Calculated properties

- (100) copper(II) tantalate surface (P-1), slab thickness = 10.9 Å: r2SCAN+rVV10 (remark: not the ground state; doubtful: it includes the strain energy of another functional's geometry) surface energy 1.09 J/m²
- scandium vanadate (P2/c): r2SCAN+rVV10 mean electron effective mass 3.24 electron masses
- Heusler MnRh2Al: r2SCAN+SOC net magnetic moment 1.09 μB per atom
- Co5NiAl6 (Immm): DFT (PBEsol) (remark: doubtful: the average over energy may be far from the value at the Fermi level itself, and can even change the other way) density of states within about 0.4 eV of the Fermi level 0.538 states/eV per atom
- (0001) Cu2Sn3 surface (P63/mmc), slab thickness = 12.6 Å: BEEF-vdW density of states within about 0.2 eV of the Fermi level 0.530 states/eV per atom
- (110) In2GaAs3 surface (C2221), slab thickness = 5.7 Å: DFT (PBEsol) mean distance to the nearest neighbour 2.572 Å, distance between the film's outermost nuclei 4.593 Å, shortest distance between two atoms 2.457 Å
- (100) Ti2VO4 surface (Fdd2), slab thickness = 4.7 Å: hybrid DFT (HSE06) (remark: doubtful) electron affinity 3.24 eV
- Ni4AgIn (F-43m), neutral In vacancy, 24-atom cell, from the pure elements: SOGGA (remark: not the ground state; doubtful: it includes the strain energy of another functional's geometry) formation energy 3.19 eV